Computed values

Formula; Space group; Case; Theory; Remark; Work function Φ [eV]
Sc5RhGa4; P4/mmm; (110) surface, 9.3 Å film; DFT (r2SCAN); -; 3.8
MoPd2; R-3m; (0001) surface, 6.7 Å film; MS-B86bl; -; 4.0
(110) cubic YAuAgIn surface; No. 216; 7.3 Å thick; DFT (LDA); -; 3.8
Sc3BiTe2; Immm; (001) surface, 6.2 Å film; DFT-PBEsol; -; 3.2
Ni2AgSn; -; (100) thin film, t_film ≈ 9 Å, surface ∥ parent {0001}_hex, Sb replacing the outermost Sn; DFT-PBEsol; -; 4.6
Bi3S4; R-3m; sheet, 2 layers; HSEsol; doubtful; 4.9
Ni3Cu; P4/mmm; (110) surface, 3.5 Å film; vdW-DF-cx; -; 4.8
Co4NiIn5; P4/mmm; (110) surface, 4.4 Å film; DFT-PBEsol; -; 4.3
(10-10) rhombohedral Mg4Au3In surface; No. 166; 4.1 Å thick; DFT-PBEsol; -; 3.6
(100) tetragonal FeSb2O6 surface; No. 136; 7.0 Å thick; DFT (r2SCAN); -; 5.8
(100) monoclinic Ti6Ni2N surface; No. 12; 15.1 Å thick; hybrid DFT (HSE06); -; 4.7
(100) tetragonal Nb6NiCu surface; No. 139; 11.6 Å thick; DFT-PBEsol; -; 4.5
(110) tetragonal Pd4In3Al surface; No. 123; 11.1 Å thick; hybrid DFT (HSE06); -; 4.6
(10-10) hexagonal Hf6GaSb2 surface; No. 189; 19.4 Å thick; DFT (r2SCAN); -; 3.9
(110) tetragonal Ta2Nb2Mn surface; No. 139; 8.9 Å thick; DFT (r2SCAN); -; 4.5
(100) tetragonal V5Ru2Fe surface; No. 139; 4.1 Å thick; DFT (r2SCAN); -; 4.5
(001) monoclinic CoS2Cl2 surface; No. 12; 13.9 Å thick; TM; doubtful: a missing or small moment may come from starting with too little spin, or none; 5.9
(10-10) rhombohedral Sc2Pd4ZnIn surface; No. 166; 6.5 Å thick; DFT (r2SCAN); -; 3.7
(100) tetragonal Sc5PSe4 surface; No. 87; 12.8 Å thick; HSE03; -; 2.9
(010) orthorhombic MgIn3Sn2 surface; No. 65; 14.3 Å thick; optB88-vdW; -; 4.2
(100) tetragonal Lu2Cu2In surface; No. 127; 3.6 Å thick; BEEF-vdW; -; 3.4
(101) tetragonal VIr surface; -; 8.7 Å thick; DFT (r2SCAN); -; 4.5
(11-20) rhombohedral Pt3Cu surface; No. 166; 4.1 Å thick; DFT (r2SCAN); -; 5.1
(100) tetragonal LaInO surface; No. 129; 6.1 Å thick; GAM; -; 2.8